Calculated properties

[DFT-PBE] ordered Zr0.5Ti0.5Si2(110) slab in No. 22, 8.6 Å film: density of states within about 0.2 eV of the Fermi level = 0.630 states/eV per atom
[DFT-HSE06] GaScS3 in No. 156, nanosheet, 1 layer (remark: doubtful): electron affinity = 3.50 eV